DFT results

Task: estimate the DFT-PBEsol result for monoclinic Pd₂Ni₃Ir₃Si₈ (space group Cm, No. 8).
Answer: mean Ni–neighbor distance (10 nearest neighbors) 2.549 angstrom and mean Ir–neighbor distance (10 nearest neighbors) 2.597 angstrom

Q: What does PET-OMAD-S (machine-learned potential) give for the (110) surface plane of cubic V (space group Im-3m, No. 229) (6.3 Å thick film)?
A: The surface formation energy is 2.49 J m-2.
Experiment gives V (bcc, Im-3m) a mean surface energy of 2.5 J/m².

Q: What does PET-OMat-S (machine-learned potential) give for cubic MnCo₃ (space group Pm-3m, No. 221)?
A: The atomic volume is 10.3 Å3/atom.

Q: What does mBJ give for monoclinic ordered Mg₀.₅Cd₀.₅ZnSnO₄ (space group C2/m, No. 12)?
A: The calculated band gap is 2.33 eV.